Task: estimate the DFT-r2SCAN result for the 119Sn nuclear gamma resonance (NGR) spectrum of cassiterite (SnO2).
Answer: Sn isomer shift relative to CaSnO3 or SnO2 0.04 mm/s, quadrupole splitting ΔEQ of Sn -0.48 mm/s, EFG Vzz (Sn) 5.41 ×10²¹ V/m² and (Vxx − Vyy)/Vzz at the Sn site 0.71

Q: What does DFT-r2SCAN give for tetragonal NiPt2 [I4/mmm, no. 139]?
A: The slope of ln(magnetic moment) vs. ln(volume) is 0.63 and the bulk modulus of elasticity is 245 GPa.